Computed values

SOGGA run on Sc-Fe-Co compound Sc₃Fe₂Co₇ (R-3m, rhombohedral), osmium replacing iron, 1 in 6 (remark: doubtful: it includes the strain energy of another functional's geometry) finished: substitutional energy = 0.3 eV